When HI2Sc (space group R3m) is calculated with DD-r2SCANH with spin-orbit coupling, the excess of the smallest direct bandgap over the fundamental bandgap at the DD-r2SCANH level is 0.29 eV.